First-principles data

amorphous Al$_{2}$O$_{3}$ on an amorphous InGa$_{3}$Zn$_{2}$O$_{8}$ substrate, added W atom (bonded to 5 O at 1.78 to 1.94 Å; 2.3 Å into the amorphous InGa3Zn2O8 from the interface) at W on Ga's site with added H (charge +4; 2.8 Å into the amorphous InGa3Zn2O8 from the interface) in a stack; HSE06 ΔSCF (remark: atoms' shifts narrowly missed their lab check; one small model of the interface; includes a wider rearrangement of the stack; a lower structure may be missing); W 4f7/2 core-electron binding energy (CEBE) relative to E$_{v}$ of amorphous InGa$_{3}$Zn$_{2}$O$_{8}$, after one-point calibration to experiment 33.70 eV
OH-terminated amorphous Al$_{2}$O$_{3}$ (7.2 OH nm⁻²), MoO2Cl2 adsorbed on a full inhibitor layer of methanethiol (bound by MeSH + OH* → CH3S* + H2O; 4.5 per nm²), less one molecule per cell,, 1.11 nm² supercell, gas pressure 10 Pa; transition-state theory on rev-vdW-DF2//r2SCAN+rVV10 (remark: not checked against measurements; one patch of a glass that a learned potential made; the slab has a lower form; with estimated vibrations); log10 θ$_{eq}$ of the intact molecule at 400 °C, neglecting reactions -5.9
3-atom Pt cluster on TiN(111) terminated by a complete NH layer at the positions of the next N layer, lowest-energy isomer identified, without surface reaction; r2SCAN+rVV10 (remark: this method missed its lab check; rests on an intact structure that is metastable against reacting with the surface; an idealized termination); energy gain per atom on clustering of isolated adatoms (positive if clustering is favorable) 1.27 eV; energy required to detach a single atom from the cluster onto the bare surface as an isolated adatom 2.20 eV; energy per metal atom referenced to the bulk phase of the metal 2.63 eV; cohesive energy per atom of the adsorbed cluster, including its bonding to the surface, vs. free atoms (positive = bound) 3.48 eV
H-Si(111) surface with each top Si atom singly terminated, etch step (*Si)GeH2(OH) + H2O(g) → *SiH + GeH2(OH)2(g) (H2O breaking the last Ge-Si back bond), in-plane cell area of 1.15 nm²; HSE06-D3(BJ)//r2SCAN+rVV10 with a ωB97M-V cluster correction (remark: r2SCAN+rVV10 missed its lab check on barriers; the reference surface relaxed to a lower form); E$_{act}$ (adsorbed reactants → TS) 1.87 eV; barrier height relative to the separated reactants 1.53 eV; reverse barrier height measured from the adsorbed product state 1.60 eV